First-principles data

rhombohedral La-Ir-Ni compound La$_{2}$IrNi (space group R3m) | optB88-vdW | DOS within ~0.2 eV of E$_{F}$: 0.997 states/eV per atom